4H-SiC [P63mc], interstitial Al / DD-RSH-CAM (remark: this charge state isn't settled) / d$_{min}$(Al–C), q = +3 1.88 angstrom / d$_{min}$(Al–C), q = +2 1.88 angstrom / d$_{min}$(Al–C), q = +1 1.84 angstrom